DFT results

an N dangling bond (backed by three Ga) with Se in place of the N near the interface of SiO2 on the polar faces of GaN, 1.0 Å into the GaN from interface 2, the N face, (000-1), of GaN against SiO2 | HSE06 (remark: one site in one model; includes a wider rearrangement of the stack; its depth differs with its charge; this method missed its lab check) | +2/0 trap level above the GaN valence band edge: 0.43 eV
an O vacancy with added N near the interface of HfO2 on GaN(0001), 0.8 Å into the amorphous HfO2 from interface 1, the Ga face, (0001), of GaN against HfO2 | r2SCAN (remark: one site in one model; a metastable level in HSE06; includes a wider rearrangement of the stack; the same calculation in HSE06 missed its lab check) | +1/0 trap level above the GaN valence band edge: 0.78 eV | 0/-1 trap level above the GaN valence band edge: 0.47 eV
interstitial H near the interface of Si3N4 on the polar faces of GaN, 2.3 Å into the GaN from interface 1, the Ga face, (0001), of GaN against Si3N4, bonded to 1 N at charge +1, bonded to 2 Ga at charge -1 | r2SCAN (remark: one site in one model; the same calculation in HSE06 missed its lab check) | +1/-1 trap level above the GaN valence band edge: 2.21 eV
nitrogen-vacancy–fluorine complex near the interface of Al₂O₃-capped GaN(0001), at a depth of 6.2 Å in GaN, measured from interface 2 between its N face (0001̄) and Al₂O₃ | HSE06 (remark: one site in one model; this method missed its lab check) | +2/0 trap level above the GaN valence band edge: 2.63 eV
Ga vacancy decorated with 3 H atoms near the Al₂SiO₅/GaN(0001) interface, at a depth of 3.5 Å in GaN, measured from interface 1 between its Ga face (0001) and Al₂SiO₅ | r2SCAN (remark: one site in one model; a metastable level in HSE06; includes a wider rearrangement of the stack; an unsure charge correction; its depth differs with its charge; the same calculation in HSE06 missed its lab check) | +5/+4 trap level above the GaN valence band edge: 1.00 eV | +4/+3 trap level above the GaN valence band edge: 1.10 eV | +3/+2 trap level above the GaN valence band edge: 1.13 eV